Calculations on fluorine at a substitutional site (F_{C}) in carbon (Fd-3m, no. 227) (charge 0, spin 3/2, about C3v symmetry, nucleus: C with 4 C at 1.54 to 1.55 Å, 2.52 Å from the atom with the most spin, mean of 3 alike) with DD-PBE0 on HSE06 geometries (remark: a state with opposed spins is lower; not HSE06's ground state) yield an isotropic ¹³C hyperfine coupling a of 7.48 MHz, an axial ¹³C hyperfine coupling b (A∥ = a + 2b) of -0.48 MHz and a net spin on the atom (in its Voronoi cell) of 0.021 electrons.

With HSE06, we obtain for nickel on the silicon site (Ni_{Si}) in 4H-carborundum (P6_3mc, no. 186) (4H polytype, charge 0, spin 1, on the hexagonal site of Si, about Cs symmetry, nucleus: C with 3 Si at 1.86 Å and 1 Ni at 1.95 Å, 1.95 Å from the atom with the most spin) an isotropic ¹³C hyperfine coupling a of 29.3 MHz, an axial ¹³C hyperfine coupling b (A∥ = a + 2b) of 11.0 MHz, a net spin on the atom (in its Voronoi cell) of 0.240 electrons, a net s spin on the atom (in its PAW sphere) of 0.012 electrons and a net p spin on the atom (in its PAW sphere) of 0.121 electrons.